{"compound": "InCu₂Sr₅", "space_group": "I4/mcm", "method": "r2SCAN meta-GGA", "D(E_F) [per eV per atom]": 0.61}
{"compound": "Rb2EuNb2O7", "space_group": "I4/mmm", "method": "HSE06 hybrid DFT", "computed minimum vertical gap between the valence and conduction bands [eV]": 0.30}
{"compound": "NiBiRbCl₆", "space_group": "P312", "method": "r2SCAN+U+rVV10", "Ni atomic magnetic moment μ(Ni) [Bohr magnetons]": 1.70, "Cl atomic magnetic moment μ(Cl) [Bohr magnetons]": 0.04}
{"compound": "Sc3Ru2Ir", "space_group": "P-3m1", "method": "r2SCAN meta-GGA", "cell volume per atom [Å^3/atom]": 16.3}
{"compound": "ZnRuCr", "space_group": "I4mm", "method": "r2SCAN meta-GGA", "mean Cr Bader volume [Å^3]": 10.7, "mean Ru Bader volume [Å^3]": 17.2, "mean Zn Bader volume [Å^3]": 12.3}
{"compound": "Al₃CoZr₃Ge₂", "space_group": "P6̄2m", "method": "r2SCAN meta-GGA", "average Bader charge of Zr [e]": 1.37, "average Bader charge of Co [e]": -3.25, "average Bader charge of Al [e]": 1.23, "average Bader charge of Ge [e]": -2.28}
{"compound": "NbUO₅", "space_group": "P222₁", "method": "r2SCAN+U", "electron DOS effective mass [m₀]": 3.2, "N_c at 300 K [cm⁻³]": 1.5e+20, "energy separation to the next conduction band of the same spin [eV]": 0.00, "hole effective mass [m₀]": 43, "m_h* (DOS) [m₀]": 18, "hole effective density of states (Nv) at 300 K [cm⁻³]": 2e+21}
{"compound": "Y₆GeSe₃S₂", "space_group": "C2/m", "method": "r2SCAN meta-GGA", "minimum yttrium–germanium bond distance d_min [angstrom]": 2.79, "minimum yttrium–sulfur bond distance d_min [angstrom]": 2.79, "minimum yttrium–selenium bond distance d_min [angstrom]": 2.93}
{"compound": "GaTa₄SiC₂", "space_group": "P6̄m2", "method": "r2SCAN meta-GGA", "stiffness matrix element C11 [GPa]": 316, "stiffness matrix element C12 [GPa]": 133, "stiffness matrix element C13 [GPa]": 191, "stiffness matrix element C33 [GPa]": 326, "stiffness matrix element C44 [GPa]": 184}
{"compound": "YF3", "space_group": "P-3c1", "method": "r2SCAN meta-GGA", "mean Y Bader volume [Å^3]": 11.5, "mean F Bader volume [Å^3]": 11.5}
{"compound": "InScNa₂Br₆", "space_group": "R3", "method": "r2SCAN+rVV10 shifted to the HSE06 gap", "ordinary-ray index of refraction at a wavelength of 589 nm": 2.03, "refractive index along the c axis at 589 nm": 2.04}
{"compound": "TlAg₆O₁₁N", "space_group": "Fmm2", "method": "r2SCAN meta-GGA", "reflection dip wavelength λ_dip [nm]": 460, "reflectance at the dip [%]": 27}
{"compound": "RhFe₆Si", "space_group": "P4/mmm", "method": "r2SCAN meta-GGA", "ε″ (interband, 0.5 eV)": 56, "ε″ (interband, 0.75 eV)": 47, "ε″ (interband, 1 eV)": 40, "ε″ (interband, 1.25 eV)": 36, "ε″ (interband, 1.5 eV)": 32, "ε″ (interband, 2 eV)": 22}
{"compound": "Pd₅As", "space_group": "C2/m", "method": "r2SCAN meta-GGA", "optical reflectivity R at 450 nm [%]": 55, "optical reflectivity R at 550 nm [%]": 61, "optical reflectivity R at 633 nm [%]": 63, "optical reflectivity R at 650 nm [%]": 63}
{"compound": "NiK₄As₂", "space_group": "R3̄m", "method": "r2SCAN+rVV10", "bandgap pressure coefficient α_P [meV/GPa]": -6.2, "computed derivative of the band gap with respect to ln V [eV]": 0.11, "computed hydrostatic deformation potential of the lowest direct gap (dE/d ln V) [eV]": 0.00, "logarithmic volume derivative of the magnetic moment": 0.04, "hydrostatic bulk modulus [GPa]": 18.3}
{"compound": "Ga₃YSr", "space_group": "Cmcm", "method": "r2SCAN meta-GGA", "ρλ along the worst axis [×10⁻¹⁶ Ω m²]": 62.6}